1. Hg2Cd2ZnTe5 (I-4m2): r2SCAN+rVV10 theoretical smallest direct gap 0.46 eV